Calculated properties

When Cs2KNp3O12 [No. 166] is calculated with r²SCAN shifted to the HSE06 gap, the refractive index at long wavelengths is 2.05, the electronic permittivity is 4.22, the refractive index at 589 nm is 2.17, the birefringence at long wavelengths is 0.129, the birefringence at 589 nm is 0.233 and the Abbe number is 10. When AmZrF6 [Cmme] is calculated with r²SCAN shifted to the HSE06 gap, the refractive index at long wavelengths is 1.81, the electronic permittivity is 3.27, the refractive index at 589 nm is 2.19, the birefringence at long wavelengths is 0.022, the birefringence at 589 nm is 0.097 and the onset of direct absorption at 1 per μm is 2.17 eV. When Li2Y2US6 [No. 12] is calculated with r²SCAN shifted to the HSE06 gap, the refractive index at long wavelengths is 2.22, the electronic permittivity is 4.93, the refractive index at 589 nm is 2.31, the birefringence at long wavelengths is 0.143, the birefringence at 589 nm is 0.171 and the Abbe number is 17. When CsAgPuCl6 [P-31c] is calculated with r²SCAN+rVV10 shifted to the HSE06 gap, the refractive index at long wavelengths is 1.75, the electronic permittivity is 3.08, the refractive index at 589 nm is 1.87, the birefringence at long wavelengths is 0.086, the birefringence at 589 nm is 0.320 and the onset of direct absorption at 1 per μm is 1.86 eV. When HgSnCl2 [No. 166] is calculated with r²SCAN+rVV10 shifted to the HSE06 gap, the refractive index at long wavelengths is 2.24, the electronic permittivity is 5.02, the refractive index at 589 nm is 2.42, the birefringence at long wavelengths is 0.069, the birefringence at 589 nm is 0.084 and the onset of direct absorption at 1 per μm is 2.59 eV. We ran r²SCAN+rVV10 shifted to the HSE06 gap on C32H34B2N4O4 [P-1] and found that its refractive index at long wavelengths is 1.88, its electronic permittivity is 3.54, its refractive index at 589 nm is 2.04, its birefringence at long wavelengths is 0.627, its birefringence at 589 nm is 0.999 and its onset of direct absorption at 1 per μm is 2.03 eV. We ran r²SCAN shifted to the HSE06 gap on NaBaY(BO3)2 [No. 148] and found that its refractive index at long wavelengths is 1.70, its electronic permittivity is 2.90, its refractive index at 589 nm is 1.72, its birefringence at long wavelengths is 0.047, its birefringence at 589 nm is 0.049 and its Abbe number is 56. We ran r²SCAN shifted to the HSE06 gap on Ba2P6O17 [No. 4] and found that its refractive index at long wavelengths is 1.59, its electronic permittivity is 2.54, its refractive index at 589 nm is 1.60, its birefringence at long wavelengths is 0.014, its birefringence at 589 nm is 0.014 and its Abbe number is 80. When Ag2ZnSiTe4 [No. 121] is calculated with r²SCAN+rVV10 shifted to the HSE06 gap, the refractive index at long wavelengths is 3.01, the electronic permittivity is 9.03, the refractive index at 589 nm is 3.20, the birefringence at long wavelengths is 0.088, the birefringence at 589 nm is 0.620 and the onset of direct absorption at 1 per μm is 1.01 eV. We ran r²SCAN+rVV10 shifted to the HSE06 gap on RbInSnAs2 [C2/m] and found that its refractive index at long wavelengths is 4.01, its electronic permittivity is 16.0, its refractive index at 589 nm is 4.90, its birefringence at long wavelengths is 1.781, its birefringence at 589 nm is 2.155 and its onset of direct absorption at 1 per μm is 0.62 eV. We ran r²SCAN+rVV10 shifted to the HSE06 gap on C18H18CoN4O6 [No. 2] and found that its refractive index at long wavelengths is 1.73, its electronic permittivity is 3.00, its refractive index at 589 nm is 1.77, its birefringence at long wavelengths is 0.289, its birefringence at 589 nm is 0.315 and its Abbe number is 24. When C15H14INO [No. 4] is calculated with r²SCAN+rVV10 shifted to the HSE06 gap, the refractive index at long wavelengths is 1.90, the electronic permittivity is 3.59, the refractive index at 589 nm is 1.98, the birefringence at long wavelengths is 0.332, the birefringence at 589 nm is 0.404 and the Abbe number is 13.